First-principles data

Q: What does B2GP-PLYP-D3(BJ)//ωB97X-D3(BJ) give for the gas-phase dissociative ionization e⁻ + LaMe3 → LaMe2 + CH3⁺ + 2 e⁻ (remark: not checked against measurements)?
A: The thermodynamic energy threshold E_thr at 0 K is 12.41 eV.

Task: estimate the ωB97M-V//ωB97X-D3(BJ) result for the gas-phase dissociation Si(vinyl)Cl⁻ → SiCl + C2H3⁻ (remark: not checked against measurements).
Answer: energy change on dissociation at 0 K 3.97 eV